We ran DFT-HSE06 on CuNi2PdSc4 in #166 ([0001]–[1-100] shear strain: +4.5%) and found that its DOS within ~0.2 eV of E_F is 0.485 states/eV per atom, its strain energy E_s is 5.217 meV per atom and its shear stress is 2.207 GPa.
When Pt in Cmcm is calculated with LDA (VWN), the DOS within ~0.2 eV of E_F is 1.776 states/eV per atom and the mean magnitude of the group velocity on the Fermi surface is 3.952 10⁵ m/s.
When LaMg2Ca in #225 is calculated with BLYP, the DOS within ~0.2 eV of E_F is 1.012 states/eV per atom and the mean magnitude of the group velocity on the Fermi surface is 3.288 10⁵ m/s.
We ran WC on ordered Ba0.5Ca0.5ZnAg in #164 and found that its DOS within ~0.2 eV of E_F is 0.616 states/eV per atom.
We ran AM05 on Cu3SrBaO5 in #38 and found that its DOS within ~0.2 eV of E_F is 0.334 states/eV per atom.
When Ti4Si3Pt in Cmmm is calculated with DFT-PBEsol (remark: doubtful: it relaxed to a cell whose proportions differ from the given one's by over 8%), the DOS within ~0.2 eV of E_F is 0.658 states/eV per atom, the arithmetic mean of the Voigt and Reuss shear moduli is 77.46 GPa, the Young's modulus (Voigt–Reuss–Hill average) is 201.8 GPa, the ν (Hill average) is 0.302, the polycrystalline longitudinal sound velocity is 6.309 km/s and the polycrystalline transverse sound velocity is 3.357 km/s.
We ran HSE06+D3(BJ) on Pd3SeS5 in #146 and found that its DOS within ~0.2 eV of E_F is 0.215 states/eV per atom.
When MnIrCoGe in F-43m (at 12 GPa) is calculated with DFT-PBEsol, the DOS within ~0.2 eV of E_F is 0.264 states/eV per atom, the mean magnitude of the group velocity on the Fermi surface is 5.724 10⁵ m/s, the degree of spin polarisation around E_F is 91.72 % and the largest on-site spin moment is 3.239 Bohr magnetons.
We ran DFT-r2SCAN on Sc2GeSe in R-3m (+3.38% shear strain between [0001] and [1-100]) and found that its DOS within ~0.2 eV of E_F is 0.160 states/eV per atom, its mean magnitude of the group velocity on the Fermi surface is 5.545 10⁵ m/s, its strain energy E_s is 4.777 meV per atom and its shear stress is 2.208 GPa.
When HfPd3Zn2 in P4/mmm (on the lattice of NbPd3Zn2) is calculated with r2SCAN+D3(BJ), the DOS within ~0.2 eV of E_F is 0.361 states/eV per atom.
When Cu2AgIr in #10 is calculated with DFT-r2SCAN, the DOS within ~0.2 eV of E_F is 0.694 states/eV per atom, the mean magnitude of the group velocity on the Fermi surface is 3.905 10⁵ m/s, the ħω_p (directional average) is 5.782 eV and the (ρλ)_avg over directions is 8.823 10⁻¹⁶ Ω m².
We ran DFT-HSE06 on Zr3TaC2N2 in #187 and found that its DOS within ~0.2 eV of E_F is 0.312 states/eV per atom.
When AuVNb2 in #123 is calculated with mBEEF, the DOS within ~0.2 eV of E_F is 0.857 states/eV per atom and the mean magnitude of the group velocity on the Fermi surface is 3.953 10⁵ m/s.
When infinite-layer NiLaO2 ((100) plane strained biaxially by -2%) is calculated with DFT-r2SCAN, the DOS within ~0.2 eV of E_F is 0.125 states/eV per atom, the degree of spin polarisation around E_F is 54.92 % and the largest on-site spin moment is 0.914 Bohr magnetons.
When YZr3 in P63/mmc is calculated with r2SCAN+SOC, the DOS within ~0.2 eV of E_F is 0.822 states/eV per atom.
We ran optB86b-vdW on ordered Cd0.8Mg0.2Se in #166 (in the unit cell of Ca4MgSe5) and found that its DOS within ~0.2 eV of E_F is 0.289 states/eV per atom.
We ran DFT-r2SCAN on TiMo in Fd-3m and found that its DOS within ~0.2 eV of E_F is 1.523 states/eV per atom, its mean magnitude of the group velocity on the Fermi surface is 3.959 10⁵ m/s, its ħω_p (directional average) is 6.908 eV and its (ρλ)_avg over directions is 4.635 10⁻¹⁶ Ω m².
We ran r2SCAN+rVV10 on NiLaCa2Sr in #123 and found that its DOS within ~0.2 eV of E_F is 0.708 states/eV per atom.
When CuGe2As3 in #44 is calculated with DFT-HSE06, the DOS within ~0.2 eV of E_F is 0.052 states/eV per atom.
When Sn2Ge3C in #156 ((10-10) plane strained biaxially by +2.4%) is calculated with DFT (LDA), the DOS within ~0.2 eV of E_F is 0.124 states/eV per atom.
We ran DFT-r2SCAN on Al6VNb in #123 and found that its DOS within ~0.2 eV of E_F is 0.171 states/eV per atom.
We ran DFT-HSE06 on MgY2Al in Fm-3m and found that its DOS within ~0.2 eV of E_F is 0.416 states/eV per atom and its mean magnitude of the group velocity on the Fermi surface is 5.069 10⁵ m/s.
When Sn2Cu2Pt in #187 is calculated with HSE03, the DOS within ~0.2 eV of E_F is 0.241 states/eV per atom.
When GaGeBi in #166 is calculated with r2SCAN+SOC, the DOS within ~0.2 eV of E_F is 0.141 states/eV per atom.
When YSi2 in P6/mmm (+3.6% shear strain between [0001] and [1-100]) is calculated with DFT (LDA), the DOS within ~0.2 eV of E_F is 0.581 states/eV per atom and the mean magnitude of the group velocity on the Fermi surface is 6.975 10⁵ m/s.
We ran DFT-HSE06 on SnGe2Pb2 in #44 and found that its DOS within ~0.2 eV of E_F is 0.138 states/eV per atom.
We ran LDA (VWN) on diiron silicide in #164 and found that its DOS within ~0.2 eV of E_F is 0.649 states/eV per atom, its degree of spin polarisation around E_F is 40.62 % and its largest on-site spin moment is 2.438 Bohr magnetons.
When CoTa2 in #140 ((001) plane strained biaxially by -1%) is calculated with DFT-r2SCAN, the DOS within ~0.2 eV of E_F is 0.829 states/eV per atom, the strain energy E_s is 4.587 meV per atom and the avg. in-plane stress (+ = tension) is -4.738 GPa.
We ran mBEEF on PtCo2Mn in #123 and found that its DOS within ~0.2 eV of E_F is 0.466 states/eV per atom, its mean magnitude of the group velocity on the Fermi surface is 5.317 10⁵ m/s, its degree of spin polarisation around E_F is -29.89 % and its largest on-site spin moment is 3.846 Bohr magnetons.
We ran DFT-HSE06 on copper(II) oxide in #131 (-2.4% [100] uniaxial strain, lateral dimensions fixed) and found that its DOS within ~0.2 eV of E_F is 0.365 states/eV per atom, its mean magnitude of the group velocity on the Fermi surface is 4.079 10⁵ m/s, its strain energy E_s is 3.996 meV per atom and its uniaxial stress (tension positive) is -5.069 GPa.
We ran DFT (LDA) on ZnAgTi in #187 (in the unit cell of HfAgZn) and found that its DOS within ~0.2 eV of E_F is 0.825 states/eV per atom and its mean magnitude of the group velocity on the Fermi surface is 3.123 10⁵ m/s.
When NbW2MoB4 in Amm2 is calculated with DFT-r2SCAN, the DOS within ~0.2 eV of E_F is 0.342 states/eV per atom.